At the PBEsol level, Mg4SSe2Te in Pmm2 (remark: without LO-TO splitting) shows a highest zone-center phonon of 337 cm⁻¹.
At the r²SCAN+rVV10 level, TaCo5 in Cmmm shows a density of states within about 0.2 eV of the Fermi level of 0.623 states/eV per atom, a spin polarisation near the Fermi level of -63.32 % and a largest spin moment on one atom of 1.739 μB.
As measured, Sc2O3 (Ia-3) has a band gap of 6.0 eV (approximate). At the MS-PBEl level, Sc2O3 in P63/mmc shows a calculated band gap of 3.5 eV.
According to LDA, SnPbTi2O6 in I4mm (remark: doubtful: it relaxed to a cell whose proportions differ from the given one's by over 8%) has a formation energy of -2.6 eV per atom.
According to HSE06, Cs2Pd2CoS4 in Fmmm has a lattice constant a of 6.341 Å, a lattice constant b of 10.27 Å, a lattice constant c of 14.86 Å, a density of 4.572 g/cm³, a mean distance to the nearest neighbour of 2.559 Å and a mean distance from Pd to its 4 nearest neighbours of 2.351 Å.
At the r²SCAN level, V2Ni2PtPd in Pmm2 (-1% biaxial strain in the (100) plane) shows a longest distance from Pd to its first shell of neighbours of 2.692 Å and a strain normal to the (100) plane of 0.960 %.
When ZnGeP2 (I-42d) is measured, the band gap is 2.2 eV (chalcopyrite, 0 K, direct). According to LDA, chalcopyrite ZnGeP2 has a calculated band gap of 1.0 eV.
At the PBEsol level, Al6GaP4As3 in R3m shows a formation energy of -0.5 eV per atom.